Calculated properties

PET-OMAD-S (machine-learned potential) predicts that Cd1 Mg1 Te4 Zn2 [P3m1] (m/n superlattice, m = 1, n = 1) has an enthalpy of formation of -0.5 eV per atom.
PET-OMat-S (machine-learned potential) predicts that Pb1 S1 Se1 Sn1 [P4/mmm] has an enthalpy of formation of -0.5 eV per atom.
PET-OMat-S (machine-learned potential) gives As1 Ni2 Sb1 [P6̄m2] an enthalpy of formation of -0.2 eV per atom.
PBE gives Mo1 Nb1 Ni6 [Pmm2] (m/n superlattice, m = 1, n = 1) an enthalpy of formation of -0.2 eV per atom.
SevenNet-0 (machine-learned potential) predicts that Ruddlesden–Popper Li₂SrTa₂O₇ [I4/mmm] has an enthalpy of formation of -2.8 eV per atom.
SCAN predicts that InGaSb2 [P3m1] (2 + 2 superlattice) (remark: doubtful: it includes the strain energy of another functional's geometry) has an enthalpy of formation of -0.1 eV per atom.
PBE predicts that F4 Rb1 Y1 [R3̄m] (remark: doubtful: it includes the strain energy of another functional's geometry) has an enthalpy of formation of -3.7 eV per atom.
optB88-vdW predicts that NbMoSe2S2 [P-6m2] (2 + 2 superlattice) (remark: doubtful: it includes the strain energy of another functional's geometry) has an enthalpy of formation of -1.0 eV per atom.